At the optB88-vdW level, the W-Mo-Ir-Co compound WMoIr₃Co₃ (#187) shows a density of states within about 0.4 eV of the Fermi level of 0.789 states/eV per atom, a spin polarisation near the Fermi level of 2.37 % and a largest spin moment on one atom of 0.482 μB.
At the r²SCAN level, a (112̄0)-oriented surface of SrRhAs (strontium rhodium arsenide) (#194) (8.3 Å film) shows a density of states within about 0.2 eV of the Fermi level of 0.644 states/eV per atom.
According to AM05, the (010) surface of Y4N2Te3 (C2/m) (6.1 Å film) has a calculated smallest direct gap of 0.426 eV.
At the r2SCAN+SOC level, a (100)-oriented surface of HfNb₂Si₂ (hafnium niobium silicide) (#127) (10.2 Å film) shows a surface energy of 2.77 J/m2.
According to EV93, the (110) surface of NbPt3Al2 (P4/mmm) (8.0 Å film) has a density of states within about 0.2 eV of the Fermi level of 0.587 states/eV per atom.
According to r2SCAN+D3(BJ)-ATM, a (110)-oriented surface of Hf₂Zr₂N₃ (hafnium zirconium nitride) (#12) (9.2 Å film) has a work function of 3.43 eV.
At the GGA-PBEsol level, Cd₄ZnS₅ (cadmium zinc sulfide) (#160) shows a lowest optical phonon at the zone centre (negative if imaginary) of 30.04 cm⁻¹.
At the TASK level, a (0001)-oriented surface of Li₃As (lithium arsenide) (#194) (7.8 Å film) shows an ionization energy of 2.82 eV.